compound & symmetry & theory & lowest zone-center optical phonon frequency (negative if imaginary) [cm^-1] \\
\hline
MgGeZn2O4 & Pm & MACE-MPA-0 (machine-learned potential) & 66.60 \\